Calculated properties

Calculations on HfZrTiN3 (Imm2) (+0.75% uniaxial strain along [100]) with DFT-PBEsol yield a unit-cell edge length a of 3.159 angstrom, a unit-cell parameter b of 4.438 angstrom, a lattice parameter c of 9.369 angstrom, a density of 9.093 g/cm3, a mean NN distance of 2.193 angstrom and a shortest N–neighbor distance in the first coordination shell of 2.184 angstrom.

With LAK, we obtain for SrHfP2 (R-3m, rhombohedral) (at 0.5 GPa) a DOS within ~0.2 eV of E_F of 0.079 states/eV per atom.

Calculations on Cu4Mn4PAs3 (Amm2, orthorhombic) (+1% biaxial strain in the (001) plane) with DFT-PBEsol (remark: not the ground state; doubtful) yield a unit-cell edge length a of 3.523 angstrom, a unit-cell parameter b of 7.134 angstrom, a lattice parameter c of 12.59 angstrom, a shortest As–neighbor distance in the first coordination shell of 2.355 angstrom, a maximum distance from As to its first-shell neighbors of 2.707 angstrom and a lattice strain perpendicular to the (001) planes of -0.771 %.

With DFT-PBE, we obtain for Hf2NiCu (Amm2, orthorhombic) (+1.6% biaxial strain in the (010) plane, other dimensions held) (remark: doubtful: the average over energy may be far from the value at the Fermi level itself, and can even change the other way) a DOS within ~0.2 eV of E_F of 0.994 states/eV per atom.